Computed values

- BaCaCuS3 (C2/m): HSE largest absolute integrated magnetization in any Cu atomic sphere 0.42 μ_B, largest absolute integrated magnetization in any S atomic sphere 0.16 μ_B